Simulation summary

Formula; Symmetry; System; Theory; Average Mg–O bond length over 6 bonds to the defect Mg [angstrom]
bixbyite In₂O₃; Ia3̄, No. 206; Mg_In, defect charge -1, S₆ point symmetry; RPBE at r²SCAN's lattice; 2.129